Simulation summary

formula; symmetry; functional; remark; result
CuTaO3; Pnma; r2SCAN; -; "ratio of bulk to shear moduli (K/G) 2.70; longitudinal sound velocity 5.82 km s⁻¹; shear wave velocity 2.90 km s⁻¹; average speed of sound 3.25 km s⁻¹; θD 433 K; minimum lattice thermal conductivity 1.3 W m⁻¹ K⁻¹"
La4Au3Zn; Pmm2; r2SCAN; -; average volume per atom 27.7 Å^3/atom
CoNi2B; Cmcm; r2SCAN; metallic, and in good metals electrons carry most of the heat; "ratio of bulk to shear moduli (K/G) 2.58; longitudinal sound velocity 6.48 km s⁻¹; shear wave velocity 3.28 km s⁻¹; average speed of sound 3.67 km s⁻¹; θD 521 K; minimum lattice thermal conductivity 1.6 W m⁻¹ K⁻¹"
SrLa2P; R-3m; r²SCAN+rVV10; -; "width of the hyperbolic region 0.00 eV; mean interband ε″ (800–2500 nm) 25"
Pd5Cu6Zn; Immm; r2SCAN; -; "Pd-4d N(EF) per eV per Pd atom 0.22; Cu-3d N(EF) per eV per Cu atom 0.14; Zn-3d N(EF) per eV per Zn atom 0.004"
SnAs2O7; P21/c; r2SCAN; -; average electron effective mass 0.49 m0
KMnSbI6; P312; r²SCAN+U+rVV10; -; "distance to the convex hull 37 meV/atom; ρ 4.34 g/cc; formation energy per atom including spin-orbit coupling -0.776 eV/atom"
312 MAX phase Ti3SnC2; -; r2SCAN; -; total DOS at the Fermi energy calculated with SOC 0.33 per eV per atom